DFT results

SnNbS$_2$Se$_2$ (P3m1, no. 156) by PBE+D3(BJ) => formation energy -0.6 eV per atom
CuF2, sheet by SevenNet-l3i5 (machine-learned potential) => formation energy -1.5 eV per atom
Nb$_4$GeC$_3$ (P$\bar{4}$3m, no. 215) by PET-OMat-S (machine-learned potential) => formation energy 0.2 eV per atom
delta-ZrH$_2$ (Fm$\bar{3}$m, no. 225) by rSCAN => formation energy -0.7 eV per atom [expt.: ZrH2 (I4/mmm): formation enthalpy -169 kJ/mol, or -0.5839 eV/atom (single crystal, 298 K)]
Pt$_2$PAsSe$_6$ (Cm, no. 8) by DFT-PBE (remark: doubtful: it includes the strain energy of another functional's geometry) => formation energy -0.1 eV per atom
BeZnSe$_2$ (P3m1, no. 156) by DFT-PBEsol => formation energy -0.7 eV per atom
TiTa$_2$NbO$_8$ (Cmmm, no. 65) by DFT-r2SCAN => formation energy -2.9 eV per atom
Zn3Bi2S2Cl8 (C2/m) by PET-MAD-S 1.6 (machine-learned potential) => formation energy -1.1 eV per atom